Computed values

Q: What does B3LYP-D4/C-PCM with no outer waters give for aqueous [Cu(C2O4)2]³⁻ (distorted T-shaped, singlet, ligand bound by 3 carboxyl O; ligand, in any protonation state: oxalate)?
A: The minimum Cu–O_carboxyl bond distance is 1.914 angstrom and the longest Cu–O(carboxyl) bond length is 2.291 angstrom.